DFT results

## KMgCl3 (space group P4/mbm), neutral Cl vacancy (4-fold site), 40-atom cell, from the pure elements
MACE-MPA-0+D3(BJ) (machine-learned potential) results
formation enthalpy: 3.3 eV

## Zr2CN (space group P3m1), neutral Zr vacancy (site 3 of 6), 36-atom cell, from the pure elements
DFT-LDA results
remark: doubtful: it includes the strain energy of another functional's geometry
formation enthalpy: 7.0 eV

## IrMg4Rh3 (space group R-3m), neutral iridium-on-magnesium antisite (next to 3 Ir and 5 Rh), 32-atom supercell, referenced to the pure elements
MS0 results
remark: doubtful: it includes the strain energy of another functional's geometry
formation enthalpy: 0.8 eV

## AuCu2Sn3 (space group P-3m1), neutral oxygen interstitial defect, 36-atom supercell, referenced to the pure elements
optB88-vdW results
remark: doubtful: it includes the strain energy of another functional's geometry
formation enthalpy: -0.7 eV

## Ge2Se10Sn3 (space group P-3m1), neutral germanium-on-selenium antisite (site 5 of 5), 45-atom supercell, referenced to the pure elements
HSE06 hybrid DFT results
remark: doubtful: it includes the strain energy of another functional's geometry
formation enthalpy: -0.7 eV

## IrNi3Sc2 (space group R-3m), neutral scandium-site vacancy, 24-atom supercell, referenced to the pure elements
MACE-MPA-0 (machine-learned potential) results
formation enthalpy: 2.5 eV

## S3Se2TeZn6 (space group P3m1), neutral sulfur-site vacancy (site 2 of 3), 36-atom supercell, referenced to the pure elements
r2SCAN meta-GGA results
formation enthalpy: 4.1 eV

## HfTaSe4 (space group P-3m1), neutral Ta vacancy, 36-atom cell, from the pure elements
mBEEF results
remark: doubtful: it includes the strain energy of another functional's geometry
formation enthalpy: 3.1 eV

## C4Mo3NbTi4 (space group R3m), neutral carbon-site vacancy (next to 2 Mo, 1 Nb and 3 Ti), 24-atom supercell, referenced to the pure elements
HSE06 hybrid DFT results
remark: doubtful: it includes the strain energy of another functional's geometry
formation enthalpy: 2.1 eV

## GaAl6As6Sb (space group Cm), neutral H interstitial, 42-atom cell, from the pure elements
HSE06 hybrid DFT results
remark: doubtful: it includes the strain energy of another functional's geometry
formation enthalpy: 2.1 eV

## V5Cr (space group Cmmm), neutral V vacancy (site 1 of 3), 24-atom cell, Cr-rich
GGA-PBEsol results
formation enthalpy: 3.3 eV

## LaIr2GaGe (space group P4/nmm), neutral Ga interstitial, 30-atom cell, from the pure elements
r2SCAN+SOC results
remark: doubtful: it includes the strain energy of another functional's geometry
formation enthalpy: 2.9 eV